First-principles data

* CrTiCN (#47), under +1.5% shear between [010] and [001]: PBE DOS within ~0.4 eV of EF 0.211 states/eV per atom, maximum local spin moment 2.242 Bohr magnetons, energy relative to the unstrained structure 1.203 meV per atom, shear component of the stress tensor 2.722 GPa
* NbAs2 (#205): PBE DOS within ~0.4 eV of EF 1.168 states/eV per atom